crystal & space group & functional & remark & result \\
\hline
ordered In$_{0.5}$Ga$_{0.25}$Al$_{0.25}$N & R3m & r²SCAN & without LO-TO splitting & highest phonon wavenumber at q = 0 (without LO–TO splitting) 785 cm⁻¹ \\
scandium tantalum phosphide ScTaP & P4/nmm & r²SCAN & - & average volume per atom 17.3 Å3/atom \\